DFT results

- adsorbed NH2 on Ru(0001) bearing 1.3 preadsorbed 1,5-cyclooctadiene (cod) molecules per nm², 1.59 nm² cell, cod: 1,5-cyclooctadiene: RPBE//rev-vdW-DF2 (remark: the same calculation in rev-vdW-DF2 missed its lab check on clean surfaces; the clean surface's cell may differ in width) adsorption energy penalty vs. the clean surface (positive = weaker binding) 0.15 eV